Crystal & Space group & Functional & Calculated band gap [eV] \\
\hline
ZrSe2S & P21/m, No. 11 & HSE06 & 1.28 \\
Ba2CdTe3 & Pnma, No. 62 & HSE06 & 2.16 \\